{"formula": "α-cristobalite SiO2(101) with 4.9 single silanols per nm²", "case": "band of the O-H stretch of hydrogen-bonded OH bonded to Si (the lower in wavenumber of 2 such; one mode per cell) at the reacting site after the step O-H* + Mo(NtBu)2(NMe2)2 → O-Mo(NtBu)2(NMe2)* + HNMe2, 1.6 nm² cell", "xc": "DFT-PBEsol", "remark": "the product may have lower forms", "mean internuclear distance r of the bonds taking part in the stretch [angstrom]": 1.023}
{"formula": "hydroxylated monoclinic HfO2(-111), with 2.3 terminal OH and 2.3 bridging OH per nm²", "case": "band of the O-H stretch of OH bonded to Hf (3 modes per cell), 1.3 nm² cell", "xc": "r2SCAN+rVV10", "mean internuclear distance r of the bonds taking part in the stretch [angstrom]": 0.961, "Cartesian interatomic force constant along the bond [eV/Å²]": 49.7}
{"formula": "otherwise H-passivated Si(001)-(2×1) surface", "case": "band of the Si-Cl stretch of Cl bonded to Si (mixed with the motion of the slab's own bonds; one mode per cell) at the reacting site before the step Cl* + H* → HCl(g) (with one atom from each of two neighbouring top atoms that aren't dimerised (SiH-Cl and SiH-H); each site atom also has an outer H), cell area 2.4 nm²", "xc": "rev-vdW-DF2", "mean internuclear distance r of the bonds taking part in the stretch [angstrom]": 2.090}
{"formula": "dimerized 2×1 (100) surface of Si₀.₅Ge₀.₅ with one hydrogen atom chemisorbed on each dimer atom", "case": "band of the symmetric C-H stretch of CH3 bonded to Si (3 modes per cell) at the reacting site after the step Si-H* + SiMe3(NMe2) → Si-SiMe3* + HNMe2, cell area 1.2 nm²", "xc": "DFT-PBEsol", "remark": "one random arrangement of the alloy; the product may have lower forms", "mean internuclear distance r of the bonds taking part in the stretch [angstrom]": 1.104}
{"formula": "adsorbate-free β-Si₃N₄(0001) surface", "case": "band of the antisymmetric Si-N stretch of N bonded to Hf and two Si (mixed with the Hf-N stretch of N bonded to Hf and two Si; one mode per cell) at the reacting site after the step Hf(NEtMe)4 → Hf(NEtMe)3* + NEtMe*, cell area 1.5 nm²", "xc": "DFT-PBEsol", "remark": "the product may have lower forms", "mean internuclear distance r of the bonds taking part in the stretch [angstrom]": 1.757}
{"formula": "clean Cu(111) surface", "case": "band of the N-C stretch of C bonded to two C and N (mixed with the skeletal bend at C bonded to two C and N; C-C stretch of CH bonded to two C; one mode per cell) at the reacting site after the step aniline → NHPh* + H* (aniline dissociates at a bond to H), cell area 0.9 nm²", "xc": "DFT-PBEsol", "remark": "the product may have lower forms", "mean internuclear distance r of the bonds taking part in the stretch [angstrom]": 1.404}
{"formula": "hydroxylated α-Al2O3(0001), with 15.3 bridging OH per nm²", "case": "band of the O-H stretch of OH bonded to two Al (the lower in wavenumber of 2 such; 3 modes per cell) at the reacting site before the step O-H* + MoF6 → O-MoF5* + HF, 1.4 nm² cell", "xc": "r2SCAN+rVV10", "mean internuclear distance r of the bonds taking part in the stretch [angstrom]": 0.961, "Cartesian interatomic force constant along the bond [eV/Å²]": 49.2}
{"formula": "2×1-reconstructed (100) face of germanium with one hydrogen atom chemisorbed on every dimer atom", "case": "band of the antisymmetric Mo-O stretch of O bonded to Mo (one mode per cell) at the reacting site after the step Ge-H* + MoO2Cl2 → Ge-MoO2Cl* + HCl, cell area 1.3 nm²", "xc": "rev-vdW-DF2", "remark": "the product may have lower forms", "mean internuclear distance r of the bonds taking part in the stretch [angstrom]": 1.703}
{"formula": "clean Si0.25Ge0.75(001)-2×1", "case": "band of the symmetric Si-Cl stretch of Cl bonded to Si (mixed with the Si-Si stretch of SiH bonded to two Cl and Si; one mode per cell) at the reacting site after the step SiH2Cl2(g) → SiHCl2* + H* (at the two atoms of one dimer (bare Si and bare Si)), cell area 2.5 nm²", "xc": "DFT-PBEsol", "remark": "the product may have lower forms", "mean internuclear distance r of the bonds taking part in the stretch [angstrom]": 2.063}